Calculated properties

| crystal | space group | system | method | remark | result |
|---|---|---|---|---|---|
| the gas-phase dissociation WOCl3 → WOCl2 + Cl | - | - | CCSD(T)//ωB97X-D3(BJ) | not checked against measurements; some of this molecule's thresholds have a large triples correction; a ground state's spin is unsure | BDE at 0 K 3.72 eV |
| gas-phase dissociative electron attachment e⁻ + WCp(CO)2 → WCp(CO)⁻ + CO | - | - | PBE0-D3(BJ)//ωB97X-D3(BJ) | not checked against measurements; a ground state's spin is unsure | 0 K thermochemical threshold energy 1.57 eV |
| polar orthorhombic (Pca21) Hf0.5Zr0.5O2 with La on 6.25% of the cation sites and compensating vacancies on 1.56% of the O sites | - | (001) layer under equibiaxial strain of +1%, one Hf15Zr15La2O63 special quasi-random cell, domain-wall-free switching with interchange of spacer and polar sublayers | DFT (PBEsol) | not checked against measurements | switching barrier Eb 29.8 meV per formula unit; energy of the switched state referenced to the as-built state, dopants staying on the same sites 18.4 meV per formula unit; spontaneous polarization Ps (half the switched charge along c) 39.5 μC/cm2 |
| Ru2Al3 | I4/mmm, tetragonal | N trapped at a vacancy of Al, lowest in energy of the symmetry-distinct Al sites, N coordination: 1 Al + 4 Ru, incl. vacancy formation relative to elemental Al, NH3 reacting to give trapped N and free H2 | PBEsol on rescaled r2SCAN geometries | not checked against measurements | energy of solution ΔE_sol (ZPE not included) 3.76 eV; dissolution energy with r2SCAN zero-point correction 3.34 eV |
| the gas-phase reaction Be(NEt2)2 → Be(NHEt)(NEt2) + C2H4 | - | - | ωB97M-V//PBE0-D3(BJ) | not checked against measurements | reaction enthalpy at 298 K 76.1 kJ mol⁻¹; ΔG (298 K, 1 bar) 29 kJ mol⁻¹; ΔG (500 K, 1 bar) -5 kJ mol⁻¹; ΔG (700 K, 1 bar) -39 kJ mol⁻¹ |
| InGaZnO4 (amorphous, quench rate = 270 K/ps) | - | Zn atom (bonded to 4 O; 3.77 Å from the defect) at an O vacancy (charge 0; the missing O was bonded to 2 In and 1 Ga; nearest metals Ga at 1.1 Å, In at 2.0 Å, In at 3.0 Å, Zn at 3.2 Å and In at 3.6 Å) | HSE06 on r2SCAN geometries | such values missed their lab check; a learned potential made the glass; includes a lasting rearrangement of the glass | C_Q (e²qQ/h) of ⁶⁷Zn -31.8 MHz |
| gaseous WFCl2⁺ | - | triplet, cation of: dichlorofluorotungsten | ωB97X-D3(BJ) | a ground state's spin is unsure | charge on the W atom from Hirshfeld population analysis (HPA) 0.91 e; charge on the F atom from Hirshfeld population analysis (HPA) -0.07 e; charge on each chlorine atom by Hirshfeld partitioning 0.08 e; Hirshfeld spin population on the W atom 1.78; Hirshfeld spin population on the F atom 0.00; Hirshfeld spin on each Cl 0.11 |
| wurtzite gallium nitride | P6_3mc, hexagonal | substitutional boron on the gallium site (BGa), charge-state-specific ground-state geometry | DFT (r2SCAN) | not checked against measurements | relaxation volume ΔV_rel of the 0 charge state -13.2 Å^3; dE_f/dε for biaxial strain in the (001) plane, tension positive, q = 0 250 meV/%; strain derivative of the defect formation energy under uniaxial tension along [100], charge state 0 85 meV/% |
| the gas-phase ion-pair formation e⁻ + RhO(OH)2 → RhO(OH)⁺ + OH⁻ + e⁻ | - | - | B2GP-PLYP-D3(BJ)//ωB97X-D3(BJ) | not checked against measurements; spin-contaminated | 0 K thermochemical threshold energy 11.01 eV |
| AlMe2Cl adsorbed on chlorinated monoclinic HfO2(-111), with 2.3 terminal Cl and 6.9 bridging Cl per nm² | - | molecularly adsorbed at 0.76 per nm² | r2SCAN+rVV10 | not checked against measurements | energy of adsorption from one-half of an isolated [(CH3)2AlCl]2 molecule -0.07 eV |
| tetragonal (P42/nmc) Hf0.5Zr0.5O2 with Y on 3.12% of the cation sites and H on 1.56% of the anion sites | - | stress-free, one quasi-random Zr16Hf15YO63H cell | DFT (PBEsol) | not checked against measurements | calculated E_gap (counting any defect levels) 4.1 eV |
| isolated slab with 8 metal-atom layers built from bulk P21/c Hf0.5Zr0.5O2 in the (111) orientation | - | lateral cell dimensions optimized, areas counted as cut, Hf and Zr on alternating atomic planes, nothing adsorbed | r2SCAN on r2SCAN+rVV10 geometries | not checked against measurements | surface energy (mean of both faces) 1.4 J m-2; ΔE vs. bulk monoclinic (P21/c) 264.4 meV per cation; absolute electrostatic potential energy difference between the vacuum regions on either side of the slab 0.03 eV |
| amorphous InGaO_x (In/Ga = 1/5) | - | H atom (neighbours Ga at 2.07 Å (which has 5 O), Ga at 2.07 Å (4 O); nearest O at 2.23 and 2.26 Å) with the most spin in its sphere at interstitial H (charge 0; as H on metal; nearest metals Ga at 2.1 Å, Ga at 2.1 Å, Ga at 2.6 Å, Ga at 3.0 Å and Ga at 3.1 Å) | HSE06 on r2SCAN geometries | a learned potential made the glass; this form is never the stable one in HSE06 | s-projected atomic spin population (PAW sphere) 0.320 electrons |
| a-Al2O3 (7.2 OH/nm²) | - | Mo(CO)6 adsorbed on a full inhibitor layer of methanesulfonic acid (bound by MeSO3H + OH* → CH3SO3* + H2O; 3.6 per nm²), simulation cell cross-section 1.11 nm² | ωB97M-V//r2SCAN+rVV10 | not checked against measurements; one patch of a glass that a learned potential made; the slab has a lower form | molecular adsorption energy (negative if bound) -0.61 eV |
| densified amorphous SiO2 | - | one Kr atom, at one cell's lowest site, centred 2.77 Å from the nearest atom of the undisturbed glass, closest contact Kr to O 2.93 Å | r2SCAN on r2SCAN+rVV10 geometries | not checked against measurements; the glass is a bond-switching model | binding energy of the dissolved species in the host (free gas as zero, negative if bound) 0.58 eV |
| columnar-ordered In-substituted wurtzite AlN (In on 16.7% of cation sites, filled columns parallel to the c axis) | - | Al40In8N48 supercell, cell shape and volume relaxed to zero stress | hybrid DFT (HSE06) | - | κ⊥ (static, perpendicular to c, fixed strain) 8.31; static dielectric constant along c at fixed strain 9.78 |